Calculated properties

Crystal & System & Method & Remark & net Bader charge per unit area of the lower Ta [e/nm²] & Upper ruthenium net Bader charge per unit area [e/nm²] \\
\hline
the bcc Ta(110) / hcp Ru(0001) junction & the lowest in energy of 3 small samples, listed from the bottom up, matched at 9:11 surface cells, strained by up to 0.1%, each crystal's close-packed rows turned from the last one's by 5°, with about 25% of the atoms exchanged at random between the two interfacial planes & r2SCAN meta-GGA & the mixing is imposed, and needn't be stable & 10.6 & -10.6 \\